Calculated properties

HSE06 run on Hg2Ge2AsP3 (C2) finished: calculated VBM–CBM gap = 0.49 eV
r2SCAN+DMFT at 600 K with a fixed double counting run on Co2FeSi (Fm-3m) finished: magnetic-ion contribution to the states at the poorer edge of the DMFT gap (0 if there is no gap or a wide band sets it) = 0.00 %, average long-lived magnetic moment of the Fe atoms from DMFT = 2.47 μ_B
r2SCAN run on Ag2GaBO4 (I-4) finished: volume per atom = 11.2 Å³ per atom
HSE06 run on ZrNF (P2_1/c) finished: calculated VBM–CBM gap = 3.29 eV